Calculated properties

When VS in P6$_3$/mmc, no. 194 is calculated with PBE, the heat of formation is -0.90 eV/atom. Experiment gives VS (phase not stated) a formation enthalpy of -45 kcal/mol, or -0.976 eV/atom (298 K). When Cs2BiInI6 in C2/m is calculated with r2SCAN, the calculated density is 4.54 g/cm³, the energy above the convex hull of competing phases is 26 meV atom⁻¹ and the cohesive energy E$_c$ is 2.42 eV/atom.